Computed values

DFT (PBEsol) gives tetragonal NbCo2Al3 [#123] a formation energy per atom of -0.52 eV atom⁻¹.